Computed values

Formula  Case  Method  Remark  Result
interstitial H near SiO<sub>2</sub> on polar GaN faces  depth 1.8 Å in amorphous SiO<sub>2</sub> from interface 1 (Ga-polar (0001) GaN/a-SiO<sub>2</sub>), q = +1: bonded to 1 O, q = -1: bonded to 1 Si  HISS  one site in one model; a metastable level in HSE06; includes a wider rearrangement of the stack; the H stays a proton, with its electrons on the stack's own atoms; its depth differs with its charge; the same calculation in HSE06 missed its lab check  trap energy E<sub>T</sub> − E<sub>V</sub> for the +1/0 transition, with respect to the GaN valence band 3.97 eV
an N dangling bond (backed by two Si) with S in place of the N near the interface of Si3N4 on the polar faces of GaN  2.5 Å into the amorphous Si3N4 from interface 2, the N face, (000-1), of GaN against Si3N4  HISS  one site in one model; a metastable level in HSE06; the same calculation in HSE06 missed its lab check  trap energy E<sub>T</sub> − E<sub>V</sub> for the +2/+1 transition, with respect to the GaN valence band 1.78 eV; trap energy E<sub>T</sub> − E<sub>V</sub> for the +1/0 transition, with respect to the GaN valence band 1.78 eV